First-principles data

Task: estimate the rev-vdW-DF2//r2SCAN+rVV10 result for MoO2Cl2 adsorbed on a full inhibitor layer of ethanethiol (bound by EtSH → C2H5S* + ½ H2; 5.9 per nm²), less one molecule per cell, on bare Mo(110) surface (simulation cell cross-section 1.54 nm²) (remark: not checked against measurements; it binds more strongly between the inhibitors; the adsorbed precursor is ionized, so this holds only at about one per cell).
Answer: adsorption energy for molecular (undissociated) adsorption, negative if favourable -0.89 eV

Q: What does r2SCAN meta-GGA give for an O atom (bonded to 2 In and 1 Ga; 3.44 Å from the defect) (the lower in shift of 2 such) at an O vacancy (charge 0; the missing O was bonded to 1 In and 2 Ga; nearest metals Ga at 2.0 Å, In at 2.0 Å, Ga at 2.7 Å, Ga at 3.2 Å and In at 3.5 Å) in amorphous indium gallium oxide with an atomic In:Ga ratio of 3:1 (remark: not checked against measurements; a learned potential made the glass; with the core hole its sign may differ)?
A: The initial-state O 1s core-level shift (CLS) from the mean O binding energy in the defect-free film is -0.46 eV and the initial-state contribution to the O 1s binding energy shift, referenced to the same atom with no defect present is -0.22 eV.